4H-SiC(0001), with one H on each top Si atom, reaction Si-H* + Hf(MeCp)2Me(OMe) → Si-Me* + HfH(MeCp)2(OMe) (Hf(MeCp)2Me(OMe) = methoxo(methyl)bis(methylcyclopentadienyl)hafnium), 0.98 nm² cell by HSE06-D3(BJ)//r2SCAN+rVV10 (remark: r2SCAN+rVV10 missed its lab check on barriers; a lower path may exist; on the hexagonally stacked one of this polytype's two terraces) => activation barrier from the adsorbed state 2.44 eV, E_TS relative to the separated reactants 1.62 eV
clean C54-TiSi2(001) surface, reaction C4H10O3P* + H2O → BuPO3H2 + OH* at a full inhibitor layer of butylphosphonic acid (bound by BuPO3H2 → PC4H10O3* + H*; 3.8 per nm²), slab cell with a surface area of 1.57 nm² by rev-vdW-DF2//r2SCAN+rVV10 (remark: r2SCAN+rVV10 missed its lab check on layers' densities and losses; includes a rearrangement of the surface; the saddle may be that of another motion; the slab has a lower form) => activation barrier from the adsorbed state 0.89 eV